First-principles data

Within ωB97M-V//ωB97X-D3(BJ), the gas-phase ion-pair formation e⁻ + Al(Me-amd) → Al⁺ + Me-amd⁻ + e⁻ (Me-amd: N,N'-dimethylacetamidinato) (remark: not checked against measurements) is found to have a thermodynamic energy threshold E_thr at 0 K of 8.38 eV.